{"formula": "V2CrRh5", "sg": "No. 8", "xc": "DFT (PBEsol)", "ΔEf [eV/atom]": -0.29}
{"formula": "VCoSi", "sg": "No. 189", "xc": "DFT (PBEsol)", "ΔEf [eV/atom]": -0.60}
{"formula": "CdPd5AlGa", "sg": "No. 107", "xc": "SCAN", "remark": "doubtful: it includes the strain energy of another functional's geometry", "ΔEf [eV/atom]": -0.66}
{"formula": "Fe4SiGe3", "sg": "Im-3m", "xc": "DFT (PBEsol)", "ΔEf [eV/atom]": -0.22}